First-principles data

Compound; Symmetry; Functional; Theoretical band-gap energy [eV]
AgAu₆Sb; Fmmm; r²SCAN; 0.0